Compound	Symmetry	Case	Theory	Remark	Result	lab value
cubic Pd7Ir	Fm-3m, No. 225	-	DFT (LDA)	-	theoretical band gap E_g 0.0 eV	-
monoclinic Sn2NbTe6	C2/m, No. 12	-	rev-vdW-DF2	-	mean atomic volume 32 Å3/atom	-
rhombohedral LaAgZn2	R3m, No. 160	-	DFT-PBEsol	-	incompressibility 68 GPa	-
rhombohedral Cu5Ge	R32, No. 155	biaxial ε_∥ = +2.4%, (0001) plane	WC	-	theoretical band gap E_g 0.0 eV	-
rhombohedral Ba2Ni2In	R-3m, No. 166	under 1 GPa pressure	DFT (LDA)	-	DOS near E_F (about ±0.2 eV) 0.778 states/eV per atom	-
orthorhombic TaMo5	Cmmm, No. 65	-	DFT-r2SCAN	-	dimensionless electron–phonon coupling λ_el-ph 0.298; mean free path of electrons at room temperature 15.26 nm	-
tetragonal CaMgAu2Si	I-4m2, No. 119	at the lattice parameters of CaMgAu2Al	DFT-PBEsol	-	ab-plane electron-phonon resistivity at room temperature 28.95 μΩ-cm; c-axis resistivity due to electron-phonon scattering at room temperature 31.69 μΩ-cm; dimensionless electron–phonon coupling λ_el-ph 0.680; mean free path of electrons at room temperature 4.359 nm	-
NaGaS2	I-42d	on the lattice of AgGaS2	DFT-HSE06	-	theoretical band gap E_g 4.4 eV	-
NaCl-type MgSe	-	-2% [111] uniaxial strain	RS-DDH	-	theoretical band gap E_g 2.6 eV	unstrained MgSe (zinc blende, F-43m): band gap = 4.05 eV (300 K)
cubic TiMnCoSn	F-43m, No. 216	biaxial ε_∥ = +1.5%, (001) plane	PET-OMat-S (machine-learned potential)	without LO-TO splitting	maximum zone-center phonon frequency (no LO-TO splitting) 250 cm⁻¹	-
In2P2S2Te5Se	P1	-0.5% uniaxial strain along [010]	DFT-PBEsol	-	lowest zone-center optical phonon frequency (negative if imaginary) 26.32 cm⁻¹	-
tetragonal KTaAs2	I-42d, No. 122	biaxial ε_∥ = +0.8%, (001) plane	DD-r2SCANH	-	theoretical band gap E_g 1.1 eV	-